crystal  space group  system  theory  remark  result
monoclinic RbTlO  C2/m, no. 12  -  r2SCAN+rVV10  -  formation energy from the elements -1.11 eV/atom
hexagonal La10Cu2Sn3Bi3  P-62m, no. 189  -  r2SCAN+rVV10  -  formation energy from the elements -0.83 eV/atom
AgMgVO4  Pnma  -  hybrid DFT (HSE06)  -  total magnetic moment per atom 0.00 μ_B/atom
monoclinic ZrSnO4  P2/c, no. 13  -  DFT (r2SCAN)  -  calculated bandgap energy 4.14 eV
hexagonal Hf3Al3C5  P63/mmc, no. 194  neutral carbon vacancy, C-rich  DFT (r2SCAN)  -  E_form 2.52 eV
Nb3N2  R-3c  neutral N vacancy  r2SCAN with the RPA's correction  -  N vacancy formation energy with RPA correction 2.47 eV
orthorhombic LiV2O5  Pmn21, no. 31  (0 1 0) slab  r2SCAN+U  -  surface energy γ 0.40 J/m2
Bi7PdSb24S48  P1  -  r2SCAN+rVV10  with spin-orbit coupling  signed distance to the hull of all other phases (positive above) 41 meV/atom
tetragonal Fe2NiB  I-4, no. 82  -  DFT (r2SCAN)  -  theoretical density 7.79 g cm⁻³; signed distance to the hull of all other phases (positive above) 61 meV/atom; cohesive energy 5.20 eV/atom; density of states at the Fermi energy 0.60 per eV per atom
YZnSn  P63/mmc  (10-12) surface  DFT (r2SCAN)  -  workfunction 4.14 eV
orthorhombic In3PTe2Se  Pmn21, no. 31  -  r2SCAN+rVV10  -  atomic volume 31.1 Å^3/atom
monoclinic KSbO2  C2/c, no. 15  (0 1 0) slab  DD-RSH-CAM, as a correction to r2SCAN+rVV10  -  ionization energy (IE) calculated with the DD-RSH-CAM hybrid functional 5.17 eV; depth of the DD-RSH-CAM conduction band minimum below the vacuum level 1.23 eV
monoclinic CoGa15Si8Te8  C2, no. 5  -  r2SCAN+rVV10  -  atomic volume 25.1 Å^3/atom
monoclinic Hf5N2  C2/c, no. 15  (1 0 0) slab  r2SCAN+rVV10  -  workfunction 3.21 eV
orthorhombic MnNiSi  Pnma, no. 62  -  DFT (r2SCAN)  -  mean E_vac for a set of vacancies 1.62 eV
monoclinic Ag2ZnGeTe3S  Cm, no. 8  -  r2SCAN+rVV10  -  atomic volume 27.5 Å^3/atom
hexagonal GeSb4Te7  P-3m1  -  r2SCAN+rVV10  -  K0 34 GPa
triclinic ZnMn23F48  P1, no. 1  -  r2SCAN+U  -  K0 81 GPa
orthorhombic NaPtCu  Imma, no. 74  -  DFT (r2SCAN)  -  atomic volume 16.2 Å^3/atom
rhombohedral CaScTi(PO4)3  R3c, no. 161  -  r2SCAN+U  -  atomic volume 13.2 Å^3/atom
Sr4Bi2O  I4mm  Ge on Bi's site  the study of a defect (r2SCAN+rVV10, along one configuration coordinate)  -  full width at half-maximum (FWHM) of the defect-related PL band at 300 K 0.27 eV; defect electron-phonon coupling strength (Huang-Rhys S) 10.7
Zn3Mo2O9  P21/m  -  DFT (r2SCAN)  -  shear modulus G 28 GPa; elastic modulus (E) 71 GPa
Ca2OsAl3  P63/mmc  (10-10) surface  DFT (r2SCAN)  -  surface energy γ 0.98 J/m2
tetragonal RuSn2  I4/mcm, no. 140  -  DFT (r2SCAN)  -  K0 133 GPa